DFT results

Formula, Symmetry, System, Method, Longitudinal stiffness coefficient C_nnnn along the plane normal n [GPa]
C, "P6₃/mmc, No. 194", "(101̄0) cleavage, layered graphitic form, each fracture surface keeping part of the same atomic plane", r2SCAN+rVV10, 1111
CaF2, Fm-3m, "cleavage on the (311) plane, fluorite-type structure, a corrugated cut whose sides interlock by 0.82 Å, with F outermost on both sides", r²SCAN, 156
NbC (niobium carbide), "Fm3̄m, No. 225", "(211) cleavage, a cut that shares one atomic plane's atoms between the two sides, with C outermost on one side and Nb on the other", r²SCAN, 583